{"formula": "Pt2Te3", "sg": "R-3m", "case": "+3.6% uniaxial strain along [0001], other dimensions held", "xc": "PBE+D3(BJ)", "DOS within ~0.2 eV of EF [states/eV per atom]": 0.286, "strain energy [meV per atom]": 6.929, "uniaxial stress (+ tensile, − compressive) [GPa]": 2.423}
{"formula": "O₃W", "sg": "P4/nmm", "xc": "GW (G0W0 from PBE)", "calculated band gap [eV]": 1.1, "experiment": "O3W (phase not stated): band gap = 2.7 eV (indirect, approximate)"}
{"formula": "Pb2TiSnO6", "sg": "Pmm2", "case": "-1.5% biaxial strain in the (001) plane", "xc": "PBEsol", "electron effective mass m* [m₀]": 0.64}
{"formula": "SeW₂", "sg": "P4/nmm", "case": "using the Ta₂Se cell parameters", "xc": "PBE+D3(BJ)", "DOS within ~0.2 eV of EF [states/eV per atom]": 0.867}
{"formula": "HfTaGe2", "sg": "P4/mmm", "xc": "rev-vdW-DF2", "E_f [eV atom⁻¹]": -0.2}
{"formula": "rock-salt InP", "sg": "Fm-3m", "xc": "PBEsol", "DOS within ~0.2 eV of EF [states/eV per atom]": 0.524, "average Fermi velocity [10⁵ m/s]": 7.479, "ΔE relative to the ZB phase [meV per atom]": 176.9}
{"formula": "Nb₂W₅", "sg": "C2/m", "xc": "MS2", "DOS within ~0.2 eV of EF [states/eV per atom]": 0.415}
{"formula": "GaO₆Sc₃", "sg": "R3", "case": "at p = 4 GPa", "xc": "PBE", "calculated band gap [eV]": 4.5}
{"formula": "K₂O₁₀V₃Y₂", "sg": "I4/mmm", "xc": "PBE+U", "volume [Å³/atom]": 13}
{"formula": "NiSi₄Ti₃", "sg": "Pmm2", "case": "at p = 8 GPa", "xc": "PBE", "volume [Å³/atom]": 14}
{"formula": "InN₇Sc₆", "sg": "C2/m", "xc": "SevenNet-0 (machine-learned potential)", "lowest optical-branch frequency at the BZ center (negative for an imaginary mode) [cm-1]": 129.4}
{"formula": "Sc2BiAlO6", "sg": "R3", "xc": "r²SCAN", "calculated band gap [eV]": 2.9}
{"formula": "In2Ga3AlN6", "sg": "Pm", "xc": "PET-OMat-S (machine-learned potential)", "volume [Å³/atom]": 13}
{"formula": "MnNiP", "sg": "P6̄2m", "case": "+3% (0001) biaxial strain", "xc": "TPSS", "DOS within ~0.2 eV of EF [states/eV per atom]": 0.742, "spin polarization near the Fermi level [%]": -65.16, "max. atomic spin moment ms [μB]": 2.468, "strain energy [meV per atom]": 16.21, "half-trace of the in-plane stress tensor (compression negative) [GPa]": 7.371}
{"formula": "Al₃O₆V", "sg": "R3", "case": "-2% (0001) biaxial strain", "xc": "PBE", "volume [Å³/atom]": 9}
{"formula": "Au₃Zn₂", "sg": "R3̄m", "xc": "PET-MAD-S 1.6 (machine-learned potential)", "elastic stiffness constant C44 [GPa]": 17.70, "Voigt-Reuss-Hill Poisson ratio ν_VRH": 0.426, "polycrystalline longitudinal sound velocity [km/s]": 2.947, "polycrystalline transverse sound velocity [km/s]": 1.057, "Debye temperature (elastic) [K]": 140.5}